First-principles data

aluminum selenite (#176); r²SCAN; stiffness matrix element C11: 58.1 GPa; stiffness matrix element C12: 31.0 GPa; stiffness matrix element C13: 13.6 GPa; stiffness matrix element C33: 185 GPa; stiffness matrix element C44: 31.8 GPa
5M martensite GaMnNi₂; r²SCAN; stiffness matrix element C46: -0.3 GPa
C₃H₄KN₃O₄ (#12); r2SCAN+rVV10; stiffness matrix element C11: 44.4 GPa; stiffness matrix element C12: 21.7 GPa; stiffness matrix element C13: 27.7 GPa; stiffness matrix element C22: 91.6 GPa; stiffness matrix element C23: 19.9 GPa; stiffness matrix element C33: 32.1 GPa
Hf₂Sc₃MgN₆ (#12); r²SCAN; stiffness matrix element C11: 455 GPa; stiffness matrix element C12: 111 GPa; stiffness matrix element C13: 116 GPa; stiffness matrix element C22: 468 GPa; stiffness matrix element C23: 97.3 GPa; stiffness matrix element C33: 445 GPa
Mo2NiB2 (P4/mbm); r²SCAN; stiffness matrix element C11: 432 GPa; stiffness matrix element C12: 253 GPa; stiffness matrix element C13: 240 GPa; stiffness matrix element C33: 483 GPa; stiffness matrix element C44: 244 GPa; stiffness matrix element C66: 189 GPa
Na2AgF4 (P21/c); r²SCAN; stiffness matrix element C44: 21.6 GPa; stiffness matrix element C55: 17.8 GPa; stiffness matrix element C66: 11.5 GPa; stiffness matrix element C15: 4.9 GPa; stiffness matrix element C25: -0.4 GPa; stiffness matrix element C35: 16.6 GPa
AgPd₃Mg₂ (#65); r²SCAN; stiffness matrix element C44: 69.5 GPa; stiffness matrix element C55: 74.4 GPa; stiffness matrix element C66: 46.1 GPa
SnGaSc₂ (#11); r²SCAN; stiffness matrix element C44: 74.2 GPa; stiffness matrix element C55: 46.9 GPa; stiffness matrix element C66: 38.6 GPa; stiffness matrix element C15: -19.8 GPa; stiffness matrix element C25: 10.1 GPa; stiffness matrix element C35: 1.0 GPa
Ru₂WV₃ (#123); r²SCAN; stiffness matrix element C11: 440 GPa; stiffness matrix element C12: 184 GPa; stiffness matrix element C13: 171 GPa; stiffness matrix element C33: 430 GPa; stiffness matrix element C44: 103 GPa; stiffness matrix element C66: 105 GPa
barium hexafluorogermanate (#148); r²SCAN; stiffness matrix element C15: -2.0 GPa
BaAg2AlSe4 (I222); r2SCAN+rVV10; stiffness matrix element C44: 17.5 GPa; stiffness matrix element C55: 14.5 GPa; stiffness matrix element C66: 24.9 GPa
V₂LuK₂RbO₈ (#164); r²SCAN; stiffness matrix element C11: 127 GPa; stiffness matrix element C12: 35.3 GPa; stiffness matrix element C13: 22.3 GPa; stiffness matrix element C33: 82.3 GPa; stiffness matrix element C44: 23.0 GPa; stiffness matrix element C14: -7.0 GPa